Compound & Symmetry & System & Functional & Remark & Result \\
\hline
gaseous Ge(NH2)(dmamp) & - & name: amido(1-dimethylamino-2-methyl-2-propoxo)germanium & binary-encounter-Bethe (BEB) theory on G0W0 levels//ωB97X-D3(BJ) & this method missed its lab check & maximum total EI cross section 28.4 Å² \\
Al diffusion along the coincidence interface of Ru(0001) with Si-terminated 3C-SiC(111) & - & matched at 4:3 surface cells, rotated by 30°, SiC strained by 1.4% and 1.4% & DFT-PBEsol & the same calculation in r2SCAN missed its lab check; an idealized interface; metastable, as the host can rebuild around the defect & energy penalty for Al as an interstitial or interstitialcy relative to its most stable state there 3.17 eV \\
H-covered AlN(000-1) & - & reaction GaCH3(g) + H* → GaH(CH3)* (insertion in a surface bond) at a surface N atom, H on three top atoms in four, 1.00 nm² cell & rev-vdW-DF2//r2SCAN+rVV10 & not checked against measurements & reactant adsorption energy (negative if bound) -1.08 eV; product energy referenced to the separated reactants -1.22 eV \\
clean Cu2O(111) & - & C atom (bonded to 3 F and C; one of 2 alike) of intact adsorbed hexafluoroacetylacetone (enol), coverage 0.81 per nm² & r2SCAN on r2SCAN+rVV10 geometries & another termination may be more stable; the surface is metastable, as it has a lower form; includes a rearrangement of the slab; at best metastable, as a reacted form is lower & initial-state Bader charge of C (no core hole) 1.85 e; max–min spread in initial-state C 1s chemical shifts among like atoms 0.23 eV \\
amorphous 2:3:1 indium-gallium-zinc oxide & - & O atom (neighbours Zn at 1.92 Å (which has 4 O), Ga at 1.95 Å (4 O), In at 2.19 Å (5 O), In at 2.46 Å (6 O); 2.85 Å from the defect) at an O vacancy (charge 0; the missing O was bonded to 1 In and 2 Ga; nearest metals Ga at 1.6 Å, In at 1.7 Å, Ga at 2.2 Å, Zn at 2.9 Å and In at 3.1 Å) & r2SCAN ΔSCF & not checked against measurements; a learned potential made the glass & EB(O 1s) − ⟨EB(O 1s, defect-free film)⟩ 0.48 eV \\
rhombohedral lanthanum aluminate & R-3c & O-vacancy-assisted migration of O-site F, path: the lowest for long-range travel, charge +3 & DFT-PBEsol & rough, as the host's stress is far from linear; the pair may not be bound; a rival form or path lies close; an unconfirmed saddle; not checked against measurements & lowest principal value of the migration dipole tensor, P_saddle − ⟨P_ground⟩ with the ground state averaged over its orientations (positive when it dilates the lattice) 3.1 eV; intermediate principal component of the activation elastic dipole, saddle point minus orientation-averaged ground state (positive if it expands the crystal) 6.2 eV; max. principal value of the migration dipole tensor, transition state minus orientational average of the ground state (> 0 for expansion) 7.5 eV \\
an O vacancy with 2 N in place of 2 O beside it near the interface of amorphous Al2O3 on amorphous SiO2 & - & 0.6 Å into the amorphous Al2O3 from interface 1 & DFT (r2SCAN) & one site in one model; a metastable level in HSE06; a nearby site is lower; a lower state of another sort isn't counted; includes a wider rearrangement of the stack; the same calculation in HSE06 missed its lab check & thermodynamic charge-state transition energy (+2/+1) measured from the valence band top of amorphous Al2O3 1.73 eV \\
adsorbate-free Co (0001) facet & - & S atom (bonded to 3 Co of the surface) of reacted COS (split into CO (on Co) and S (on Co)), coverage 1.19 per nm² & PBEsol ΔSCF on r2SCAN+rVV10 geometries & its lab check passed, but had no case like this; other products may be lower & binding energy of the S 2p3/2 photoemission line (zero at the Fermi level, calibrated using one measured line) 161.14 eV \\